crystal & space group & case & theory & remark & result \\
\hline
SiMe3(NMe2) adsorbed on α-cristobalite SiO2(101) with 4.9 single silanols per nm² & - & coverage 0.61 × 10¹⁴ cm⁻², molecular state & rev-vdW-DF2//r²SCAN+rVV10 & the same calculation in r2SCAN+rVV10 missed its lab check & energy of adsorption, negative when adsorption is favorable -0.97 eV \\
clean Mo(110) & - & bis(tert-butylimido)bis(dimethylamido)molybdenum adsorbed on a full inhibitor layer of 3-hexyne (bound by hexyne → C6H9* + ½ H2; 3.3 per nm²), 1.54 nm² supercell & transition-state theory on r²SCAN+rVV10 & not checked against measurements; with estimated vibrations & log10 of the rate constant for non-dissociative desorption in s⁻¹ at 150 °C 11.5 \\
CNC(CH2)NC* fragmentation step giving CH2CNC* + CN* on an Co(0001) slab & - & - & optB88-vdW//rev-vdW-DF2 & the same calculation in rev-vdW-DF2 missed its lab check & E$_{a}$ from the adsorbed reactant 1.28 eV \\
3C-carborundum & F$\bar{4}$3m, cubic & substitutional indium impurity at the carbon site & DFT-HSE06 & - & In–Si nearest-neighbour bond length for charge +1 2.30 angstrom; Δr(In) from the lattice site, q = +1 0.06 angstrom; In–Si nearest-neighbour bond length for charge 0 2.28 angstrom; Δr(In) from the lattice site, q = 0 0.06 angstrom; In–Si nearest-neighbour bond length for charge -1 2.27 angstrom; Δr(In) from the lattice site, q = -1 0.01 angstrom \\
wurtzite ZnO with 25% Li and 25% B on the cation sublattice & - & no applied stress, one SQS realization with cell contents Zn$_{24}$Li$_{12}$B$_{12}$O$_{48}$ & DFT-r2SCAN & the same calculation in r2SCAN+rVV10 missed its lab check & ε$_{xx}$^∞ (x ⊥ c) 3.33; high-frequency dielectric constant parallel to the c axis 3.36 \\
SiH$_{4}$-adsorbed hydroxylated m-ZrO$_{2}$ (001) surface, 7.5 bridging OH groups/nm² & - & coverage 0.93 × 10¹⁴ cm⁻², molecular state & rev-vdW-DF2//r²SCAN+rVV10 & not checked against measurements & energy of adsorption, negative when adsorption is favorable -0.26 eV \\
amorphous InGaZnO$_{4}$ generated with a cooling rate of 3 K/ps & - & O atom (bonded to 2 In and 2 Ga; to 1 In, 2 Ga and 1 Zn without the defect; 2.46 Å from the defect) at interstitial H (charge -1; as H on metal; nearest metals Zn at 1.7 Å, Ga at 1.8 Å, Ga at 3.0 Å, Zn at 3.3 Å and Ga at 3.3 Å) & DFT-r2SCAN & not checked against measurements; a learned potential made the glass; usually not the lowest form at this charge; includes a lasting rearrangement of the glass; without the cell's charged background, about 0.2 eV higher per unit of positive charge; with the core hole its sign may differ & initial-state chemical shift of the O 1s binding energy from its mean in the defect-free film -0.53 eV; initial-state O 1s core-level shift (CLS) from the same atom's binding energy in the pristine structure -0.50 eV \\
homogeneous gas-phase Nb((CH$_{3}$)$_{3}$CN)(N(CH$_{3}$)$_{2}$)3 + H$_{2}$O reaction producing Nb((CH$_{3}$)$_{3}$CNH)(N(CH$_{3}$)$_{2}$)3(OH) & - & - & ωB97X-D3(BJ) & - & H···O distance for the cleaved bond in the product 4.04 angstrom; H–O Mayer bond order in the product (broken bond) 0.00; length of the newly formed Nb–O bond in the product 1.97 angstrom; Mayer bond index for the Nb-O bond formed in the product 1.01; length of the newly formed H–N bond in the product 1.02 angstrom; Mayer bond index for the H-N bond formed in the product 0.92 \\
reaction Ir(MeCp)(chd)* → Ir(cyclo[CH2CHCHCHCHCH])(MeCp)* + H* on Ir(111) precovered with 5.6 NH per nm² & - & 1.61 nm² cell, chd: 1,3-cyclohexadiene & rev-vdW-DF2 & this method missed its lab check on clean surfaces' barriers; the layer has a lower arrangement that the search missed; the search may have missed a lower arrangement of the layer; it binds differently on the clean surface & change in transition-state energy from the clean surface, with both energies relative to the gas 0.92 eV \\
moly disilicide & I4/mmm, tetragonal & tin diffusion by exchange with a vacancy, at a Si lattice site with a paired Si vacancy, rich limits bounded by the pure elements or by spontaneously forming vacancies, no competing compounds included & DFT-r2SCAN & this method missed its lab check; may not be converged with the cell's size; diffusion in real samples may be far faster & E$_{a}$ for diffusion, equilibrium c$_{v}$, Mo-rich 2.01 eV; E$_{a}$ for diffusion, equilibrium c$_{v}$, Si-rich 2.71 eV \\
F on O's site in amorphous In-Ga-Zn oxide (In:Ga:Zn = 4:2:3) & - & at an O site originally bonded to In at 2.07 Å, In at 2.10 Å, In at 2.17 Å & DFT-HSE06 & a learned potential made the glass; not checked against measurements; one site in one model; the ion has left its site, so it's more like an interstitial near a neutral vacancy & (−/+) CTL below the CBM -0.83 eV \\
elemental ruthenium & Fm$\bar{3}$m, cubic & substitutional Ag solute on the Ru site at a coherent (111) twin boundary & DFT-r2SCAN & - & net atomic charge of Ag from Bader analysis, site nearest the fault plane -0.11 e; nearest-neighbor distance of Ag on the site nearest the fault plane 2.702 angstrom; QTAIM charge of Ag at a site remote from the fault -0.12 e; nearest-neighbor distance of Ag far from the fault 2.742 angstrom; V$_{rel}$ (far from the fault) 3.5 Å3 \\
amorphous In-Ga-Zn oxide (In:Ga:Zn = 2:3:1) & - & Ga atom (bonded to 5 O; 3.43 Å from the defect) at an O vacancy (charge +2; the missing O was bonded to 1 In and 2 Ga; nearest metals Ga at 2.2 Å, In at 2.3 Å, Ga at 2.4 Å, Ga at 3.4 Å and Zn at 3.5 Å) & HSE06 on r²SCAN geometries & such values missed their lab check; a learned potential made the glass & gallium-71 quadrupolar coupling C_Q -19.2 MHz \\
(111) face of silicon whose topmost atoms each carry a single hydrogen atom & - & surface Si atom (bonded to 3 Si, and to F of the adsorbate; level with the adsorbate-free surface's top heavy atom; one of 2 alike) beside reacted ClF3 (split into ClF (with no bond to the surface) and 2 × F (on Si)), adsorbed at a surface density of 0.87 × 10¹⁴ per cm² & HSE06 ΔSCF on r²SCAN+rVV10 geometries & other products may be lower & Si 2p3/2 binding energy (referenced to the vacuum level of the adsorbate-free surface, calibrated to one measured line) 105.13 eV; Si 2p3/2 BE shift from the substrate signal 1.07 eV \\
CCN* dissociation into CN* and C* on the Al-terminated Al$_{3}$Ta(110) surface & - & - & harmonic transition-state theory on rev-vdW-DF2 & this method missed its lab check on barriers; the saddle has no imaginary mode on a rigid slab; the barrier may be too low, as DFT didn't follow the whole path & base-10 logarithm of the forward reaction rate constant in s⁻¹ at 200 °C -8.7; base-10 logarithm of the forward reaction rate constant in s⁻¹ at 300 °C -5.0; base-10 logarithm of the forward reaction rate constant in s⁻¹ at 400 °C -2.3; log10 of the backward rate constant in site⁻¹ s⁻¹ at 300 °C and unit coverages 5.8 \\
clean W(110) & - & reaction SiMe2(nOct)(NMe2) → SiMe2(nOct)* + NMe2* (SiMe2(nOct)(NMe2) = (dimethylamino)dimethyl(octyl)silane), 1.48 nm² surface unit cell, gas-phase pressure of 10 Pa & transition-state theory on optB88-vdW//r²SCAN+rVV10 & r2SCAN+rVV10 missed its lab check on sticking probabilities; a lower path may exist; crowded by its periodic images; with estimated vibrations & log₁₀ of the net reaction rate per surface site (s⁻¹) at 150 °C, side reactions ignored 1.5; log₁₀ of the net reaction rate per surface site (s⁻¹) at 250 °C, side reactions ignored 3.4; log₁₀ of the net reaction rate per surface site (s⁻¹) at 350 °C, side reactions ignored 4.0; log₁₀ of the net reaction rate per surface site (s⁻¹) at 450 °C, side reactions ignored 2.5 \\
the aqueous cleavage of the Ge-O bond of GeCl2(OH)-OGeH3 (a cluster model of GeO2) by H2O2 (keeping its O-O bond) & - & 3 further explicit waters, etchant at 1 mol/L, associative path & ωB97M-V/C-PCM//B3LYP-D4 & this method missed its lab check & ΔG$_{RC}$ relative to isolated reactants (T = 25 °C) 22.1 kJ/mol; Gibbs free energy at 25 °C of adduct intermediate Int1 referenced to the infinitely separated reactants 42.1 kJ/mol; ΔG(IM2) relative to isolated reactants (adduct, T = 25 °C) 32.8 kJ/mol; ΔG(separated reactants → Ge-O cleavage TS3) at 25 °C 51.3 kJ/mol; ΔG(separated reactants → product complex) at 25 °C 35.8 kJ/mol \\
wurtzite AlN with 16.7% Ca and 16.7% Hf on the cation sublattice & - & (0001) film, in-plane biaxial strain +1%, a single quasi-random Al$_{32}$Ca$_{8}$Hf$_{8}$N$_{48}$ configuration & DFT-PBEsol & not checked against measurements & static dielectric constant in the c-plane, strain-clamped 10.40; static dielectric constant parallel to c at constant strain, ε$_{∥}$^S 13.69 \\
aluminium & Fm$\bar{3}$m, cubic & decohesion at a (111) layer of interstitial helium atoms, Γ_He = 3.63 nm⁻² (1 per 4 primitive 2D cells), cell charge q = 0, cleaved between atomic planes spaced by 2.30 Å & r²SCAN+rVV10 on r²SCAN geometries & not checked against measurements; the guests by themselves already part the crystal & change in relaxed work of separation per He atom (bulk-to-surface segregation energy, negative if embrittling) -3.75 eV; relative shift of the relaxed separation work from the pure-crystal value -99.1 %; relaxed cleavage energy (sum over both faces) 0.021 J/m² \\
gas-phase reaction Si(nBu)(NMe2)3 → Si(NMe2)3 + nBu & - & - & PBE0-D3(BJ) & - & BDE at 298 K 353.9 kJ/mol; reaction entropy change at 298 K, 1 bar 222 J/(mol K) \\
Si$_{0.5}$Ge$_{0.5}$(100)-(2×1) slab with every dimer atom bonded to a single H & - & etch step (*Ge)2(*SiH)GeH + HF(g) + HF(g) → (*Ge)2(*SiH)GeF + HF(g) + H2(g) (HF replacing H, with a second HF as the proton's relay), 1.22 nm² surface cell & r²SCAN+rVV10 & this method missed its lab check on barriers; one random arrangement of the alloy & ΔE‡ relative to the adsorbed state 1.06 eV; apparent activation barrier relative to the separated reactants 0.45 eV; E$_{TS}$ − E$_{intermediate}$ for the reverse step 1.43 eV \\
B$_{4}$V$_{3}$ & Immm, orthorhombic & - & r²SCAN+rVV10//rev-vdW-DF2 & not checked against measurements & free energy of formation at 200 °C from harmonic phonons -0.865 eV per atom; free energy of formation at 300 °C from harmonic phonons -0.859 eV per atom; free energy of formation at 400 °C from harmonic phonons -0.853 eV per atom \\
non-polar orthorhombic (Pbcn) HfO2 with Zr on 75% of the cation sites, with the dopants filling adjacent cation planes in turn, normal to the polar phase's c axis & - & Zr$_{24}$Hf$_{8}$O$_{64}$ periodic cell, no epitaxial constraint, relaxed lattice & DFT-r2SCAN & not checked against measurements & energy relative to the polar orthorhombic Pca2_1 phase 59.2 meV per formula unit \\
hydroxylated monoclinic HfO$_{2}$(001) (bridging OH density 7.6 nm⁻²) & - & band of the Hf-Cl stretch of Cl bonded to Hf (2 modes per cell) at the reacting site after the step O-H* + HfCl4 → O-HfCl3* + HCl, cell area 1.1 nm² & r²SCAN+rVV10 & the product may have lower forms & mean length of the bonds involved in the stretch 2.394 angstrom; Cartesian harmonic force constant k coupling the two atoms along their bond 9.3 eV/Å²; fraction of the band's vibrational character from the assigned motion 76 % \\